DFT results

HSE06 run on LiRuO3 [C2/c] finished: theoretical band gap = 2.29 eV
HSE06 run on Lu6Y4Te15 [C2/m] finished: theoretical band gap = 1.17 eV